single Al atom on free-standing graphene with a six-atom vacancy (one ring removed) whose 6 edge atoms are substituted by O
functional: RPBE on r2SCAN+rVV10 geometries
remark: the same calculation in r2SCAN+rVV10 missed its lab check
binding energy (at its deepest site, against the free atom, positive if bound): 0.44 eV
energy relative to an adatom on the pristine sheet (at its deepest site): 0.21 eV

single Ga adatom on freestanding single-layer h-BN with an B-centred tetravacancy (central B and its three neighbours removed)
functional: rev-vdW-DF2 on r2SCAN+rVV10 geometries
remark: the same calculation in r2SCAN+rVV10 missed its lab check
binding energy (at its deepest site, against the free atom, positive if bound): 1.16 eV
energy relative to an adatom on the pristine sheet (at its deepest site): -0.86 eV

single Ga atom on freestanding 1H-TaS$_2$ monolayer with an S divacancy formed by removing the top and bottom S atoms of one column
functional: RPBE on rev-vdW-DF2 geometries
remark: the same calculation in r2SCAN+rVV10 missed its lab check
binding energy (at its deepest site, against the free atom, positive if bound): 2.31 eV
energy relative to the free atom (at the transition state for passing through): -0.76 eV
energy relative to an adatom on the pristine sheet (at its deepest site): 0.37 eV
energy relative to an adatom on the pristine sheet (at the transition state for passing through): 1.91 eV

one Rh atom on free-standing monolayer InSe with one Se vacancy in the upper face
functional: RPBE on r2SCAN+rVV10 geometries
remark: the same calculation in r2SCAN+rVV10 missed its lab check
binding energy (at its deepest site, against the free atom, positive if bound): 5.22 eV
energy relative to the free atom (at the transition state for passing through): -2.47 eV
energy relative to an adatom on the pristine sheet (at its deepest site): -2.32 eV
energy relative to an adatom on the pristine sheet (at the transition state for passing through): 0.43 eV